Calculated properties

When RuKCs₂OF₅ (I4mm) is calculated with r2SCAN shifted to the HSE06 gap, the refractive index at long wavelengths is 1.61, the electronic permittivity is 2.60, the refractive index at 589 nm is 1.63, the birefringence at long wavelengths is 0.131, the birefringence at 589 nm is 0.147 and the Abbe number is 44.

We ran r²SCAN on Ga₁₆Fe₃Sc₄ (P4/mmm) and found that its formation energy is -0.39 eV/atom.

When Sc₂SbSe (Pnma) is calculated with r²SCAN, the interband ε2 (0.5 eV) is 29, the interband ε2 (0.75 eV) is 20, the interband ε2 (1 eV) is 15, the interband ε2 (1.25 eV) is 11, the interband ε2 (1.5 eV) is 8.9 and the interband ε2 (2 eV) is 7.9.

We ran r2SCAN+U on V₂ZrF₈ (C2/m) and found that its shear modulus is 27.0 GPa, its Young's modulus is 71.6 GPa, its Poisson ratio is 0.33, its density is 3.93 g/cm³, its hydrostatic bulk modulus is 61.6 GPa and its universal anisotropy index is 4.3.